ωB97M-V/SMD//B3LYP-D4 predicts that HF-mediated Ge–O bond cleavage in Ge(GeH3)2(OH)–OGeH3 in water, a cluster model of germanium's native oxide (explicit solvation by 3 further H2O, 1 mol dm⁻³ etchant, by an associative mechanism) (remark: this method missed its lab check) has an electronic energy of the entrance-channel complex relative to the separated-reactant asymptote of -42.0 kJ mol⁻¹, an electronic energy of the first saddle point (Ge–F bond making with H transfer) relative to the separated-reactant asymptote of -1.4 kJ mol⁻¹, an electronic energy of the adduct intermediate relative to the separated reactants of -51.3 kJ mol⁻¹, a ΔE_elec of the Ge–O bond-breaking transition state TS2 vs. separated reactants of -44.2 kJ mol⁻¹ and a relative electronic energy of the product complex (separated reactants set to zero) of -55.3 kJ mol⁻¹.
ωB97M-V//ωB97X-D3(BJ) gives the gas-phase dissociation MnCp(CO)2(PH3)⁺ → MnCp(CO)(PH3)⁺ + CO (remark: not checked against measurements; far from the other functionals; the double hybrid and the other functionals disagree; a ground state's spin is unsure) a ΔE of dissociation at 0 K of 0.85 eV.
binary-encounter-Bethe (BEB) theory on G0W0 levels//ωB97X-D3(BJ) gives gaseous AuCl(CNMe) (name: chloro(methyl isocyanide)gold) (remark: not checked against measurements) a maximum of the total ionization cross section σ_ion(E) for electron collisions of 16.9 Å² and an electron energy at the peak of the ionisation cross section of 74 eV.
transition-state theory on ωB97M-V//r2SCAN+rVV10 gives the reaction O-H* + Sn(iPr)(NMe2)3 → O-Sn(iPr)(NMe2)2* + HNMe2 (first ligand exchange) on hydroxylated β-Ga2O3(010), with 5.8 terminal OH and 5.8 bridging OH per nm² (1.37 nm² cell) (remark: r2SCAN+rVV10 missed its lab check on barriers; a lower path may exist) a lg(k/s⁻¹), adsorbed state → TS, at 100 °C of 9.7, a lg(k/s⁻¹), adsorbed state → TS, at 200 °C of 10.4, a lg(k/s⁻¹), adsorbed state → TS, at 300 °C of 10.8 and a lg(k/s⁻¹), adsorbed state → TS, at 400 °C of 11.1.
TASK gives a Si dangling bond (backed by two N and one O) with Al in place of the Si near the interface of SiO2 on Si3N4 (at a depth of 0.7 Å in amorphous Si3N4 from interface 2) (remark: one site in one model; one charge is only metastable; the glass itself may hold the carrier; the same calculation in HSE06 missed its lab check) an ε(-1/-2) − E_VBM, a-Si3N4 of 4.78 eV.
DD-r2SCAN gives interstitial Cu in α-Al2O3 [R-3c] (net spin 0 μB at charge +1 and 1 μB at charge 0) (remark: one charge is never the lowest (negative U); such values missed their lab check) a vertical electron photoionization energy of the defect in charge state 0 of 3.43 eV and a vertical photoluminescence energy for hole capture at charge 0 of 6.71 eV.
hybrid DFT (HSE06) predicts that interstitial vanadium in cubic yttrium sesquioxide (in the most stable geometry along its diffusion pathway) (remark: the supercell may bias an open shell's anisotropy; not checked against measurements) has a minimum eigenvalue of the elastic dipole tensor P(q = +2), electron chemical potential at the VBM (positive for a defect that expands the host) of 5.1 eV, an intermediate principal value of the force dipole tensor (elastic dipole, positive for dilation of the crystal) in the +2 charge state, EF at the valence band top of 5.1 eV and a P1 in the +2 charge state for EF = Ev (elastic dipole principal values ordered P1 ≥ P2 ≥ P3, positive for dilatation of the crystal) of 11.4 eV.
r2SCAN+rVV10//rev-vdW-DF2 predicts that N elimination from adsorbed CH3C(CH2)(CH3)N to adsorbed CH3C(CH2)CH3 on Si-terminated Mo3Si(110) already carrying 14.8 N/nm² (lateral cell area: 1.35 nm²) (remark: the same calculation in rev-vdW-DF2 missed its lab check on clean surfaces' barriers; the surface itself rearranges; the layer rearranges into a lower form than its reference; the layer has a lower arrangement that the search missed; counts from the reactant's rearranged layer; the top may be too high, as its layer is in a higher form than the reactant's; may include a further rebuilding of the surface; no saddle, and the path may rise further) has an E_max(proposed path) − E(adsorbed reactant) of 1.79 eV and a maximum of the proposed path's energy profile (separately adsorbed products set to zero) of 0.14 eV.
RPBE//rev-vdW-DF2 predicts that the reaction TaBr5* + H* → TaBr4* + HBr* on Al-terminated Al3Ta(110) precovered with 17.2 H per nm² (1.4 nm² cell) (remark: the barrier may be too high, as the path starts above the reactants' lowest state; the layer rearranges into a higher form than its reference, and a lower one may exist; close to its periodic image, so may depend on the cell's size; the search may have missed a lower arrangement of the layer; may include a further rebuilding of the surface; the path's real top is probably higher; only an estimate, as no saddle converged; the clean surface's value is doubtful) has a transition-state energy relative to that on the clean surface, both referenced to the gas phase of 4.20 eV.
ωB97X-D3(BJ) gives the entrance-channel complex of the gas-phase Ti(CH3)Cl3 + CH3OH → Ti(CH3O)(CH3)Cl2 + HCl protolysis (spin-zero state) a molar entropy at 298 K and 1 bar referenced to the isolated reactants of -150.8 J/(mol K) and a Hirshfeld charge of the first reactant fragment of -0.22 e.
DFT-PBEsol predicts that the band of the antisymmetric Mo-Cl stretch of Cl bonded to Mo (the higher in wavenumber of 2 such; one mode per cell) at the reacting site after the step O-MoCl4* + SiH4 → O-MoHCl3* + SiH3Cl (earlier: MoCl5 binds at O-H and loses Cl as HCl) on α-cristobalite SiO2(101) surface with 4.9 single silanol groups per nm² (A_cell = 1.6 nm²) (remark: not checked against measurements; the product may have lower forms; less sure, as it couples to atoms that were held) has a surface-normal component of the infrared intensity per cell of 0.0 km/mol.
hybrid DFT (HSE06) predicts that Pt on a lattice site in diamond (carbon) (charge +1, spin 1/2, about C3v symmetry, nucleus: C with 3 C at 1.50 Å and 1 Pt at 1.86 Å, with the most spin) has a ¹³C isotropic hyperfine parameter a_iso of 58.4 MHz, an anisotropic ¹³C HFC A_aniso (A∥ = A_iso + 2A_aniso) of 45.7 MHz, an atomic spin population (Voronoi partitioning) of 0.357 electrons, a PAW-sphere s spin population of the atom of 0.016 electrons and a p-orbital spin population in the atom's PAW sphere of 0.242 electrons.
rev-vdW-DF2 gives N/IrSi(011) with Si termination, N present as an atomic layer (b shortest, c longest axis, N at 5.1 atoms/nm²) (remark: this method missed its lab check on pure metals; the layer reconstructs the surface, and other reconstructions may be lower; metastable, as a structure with two adatoms bonded lies lower) a ⟨E_ads⟩ per N, reference NH3(g) − 3/2 H2(g), negative if exothermic of 1.52 eV.
DFT (r2SCAN) predicts that an O atom (bonded to 4 In; 3.37 Å from the defect) at interstitial H (charge -1; as a hydroxyl; nearest metals Zn at 2.2 Å, In at 2.3 Å, In at 2.6 Å, In at 2.8 Å and In at 3.4 Å) in non-crystalline In-Zn oxide of metal composition In:Zn = 5:1 (remark: such values missed their lab check; a learned potential made the glass; it may ionize in a larger cell; metals trap two of the electrons, and in HSE06 such forms are almost never as stable as charge +1) has a ¹⁷O QCC (C_Q) of -2.99 MHz and an asymmetry parameter of the nuclear quadrupole interaction of 0.71.
hybrid DFT (HSE06) predicts that Mn substituting for Ga neighboring In substituting for Ga in wurtzite gallium mononitride [P63mc, No. 186] (charge +2, spin 1, about C1 symmetry, nucleus: Ga with 4 N at 1.92 to 2.04 Å, 3.19 Å from the atom with the most spin) (remark: the isotropic part lacks core polarization) has a smallest-magnitude principal value of the ⁶⁹Ga hyperfine tensor of 25.6 MHz, a middle principal value of A(⁶⁹Ga) by magnitude of 25.8 MHz and a largest-magnitude principal value of the ⁶⁹Ga hyperfine tensor of 30.8 MHz.
hybrid DFT (HSE06) predicts that a C monovacancy neighboring S substituting for C in 4H-carborundum [P63mc, No. 186] (most stable configuration of each charge state) (remark: not checked against measurements) has a (+2/+1) double donor level above the valence band of 1.59 eV, a pressure coefficient of ε(+2/+1) − EV of -2 meV/GPa and a pressure coefficient of the depth of the (+2/+1) charge transition level below the conduction band edge of 5 meV/GPa.